Compound	Case	Theory	Remark	+2/+1 transition level above the VBM of bixbyite In2O3 [eV]	+1/0 transition level above the VBM of bixbyite In2O3 [eV]
aluminum substituted for indium near the interface of amorphous Al2O3 with the (001) face of bixbyite In2O3	in bixbyite In2O3, 1.1 Å from interface 1	HISS	one site in one model; the same calculation in HSE06 missed its lab check	1.17	1.26